Simulation summary

crystal & symmetry & system & functional & result \\
\hline
SrCaZnN$_2$ & I4mm, no. 107 & - & N12-SX & calculated E$_g$ (direct) 1.849 eV \\
AlB$_3$N$_4$ & P-43m, no. 215 & - & DD-RSH-CAM & calculated E$_g$ (direct) 5.826 eV \\
NaRbTe & F-43m, no. 216 & - & HSE06 & calculated E$_g$ (direct) 2.686 eV \\
LuAu2GaS4 & I-4 & - & LDA & calculated E$_g$ (direct) 0.676 eV \\
BeZn$_4$S$_4$Te & R3m, no. 160 & -2.4% uniaxial strain along [11-20] & HSE06 & calculated E$_g$ (direct) 0.944 eV; strain energy E$_s$ 3.359 meV atom⁻¹; uniaxial stress σ (positive in tension) -2.223 GPa \\
magnesium cyanamide (MgCN$_2$) & P6$_3$/mmc, no. 194 & - & revM06 & calculated E$_g$ (direct) 7.198 eV \\
LiInF$_4$ & Cmmm, no. 65 & - & PBEsol+SOC & calculated E$_g$ (direct) 4.498 eV \\
CaS2 & Cmcm & - & HSE06 & calculated E$_g$ (direct) 2.817 eV; hole effective mass (harmonic mean over directions) 0.553 m_e \\